Computed values

[r2SCAN+rVV10] trigonal Nb1 Re2 Se2 Te4 (space group P3m1): density = 8.277 g/cm³, mean distance to the nearest neighbour = 2.667 Å, lattice constant a = 3.571 Å, lattice constant c = 20.60 Å, mean distance from the Re site to its 6 nearest neighbours = 2.687 Å
[DFT (LDA)] Pt5Co2Sn (space group I4/mmm): net magnetic moment = 0.55 μB/atom
[HSE03] orthorhombic Al1 Ga1 Te3 (space group Pmm2): theoretical smallest direct gap = 1.052 eV
[HSEsol] tetragonal As4 Li1 Pt3 Sr2 (space group P-4m2): theoretical band gap = 0.00 eV
[PET-MAD-S 1.6+D3(BJ) (machine-learned potential)] orthorhombic H1 S1 Sc1 Se1 (space group Cmc2_1): lowest optical phonon at the zone centre (negative if imaginary) = 68.91 cm⁻¹
[DFT (r2SCAN)] Ta4VPd (space group Amm2), +2% uniaxial strain along [100]: lattice constant a = 3.313 Å, lattice constant b = 4.618 Å, lattice constant c = 13.17 Å, density = 14.52 g/cm³, mean distance to the nearest neighbour = 2.714 Å, shortest distance from Ta to its first shell of neighbours = 2.651 Å
[PET-OMat-S (machine-learned potential)] tetragonal N2 Ta1 Ti2 V1 (space group P4mm), biaxial ε_∥ = -0.5%, (100) plane: volume = 12.0 Å³/atom
[PET-OMat-S (machine-learned potential)] cubic Fe1 In1 Ru1 Ta1 (space group F-43m): longitudinal speed of sound in a polycrystal = 5.255 km/s, transverse speed of sound in a polycrystal = 2.859 km/s, elastic Debye temperature = 381.6 K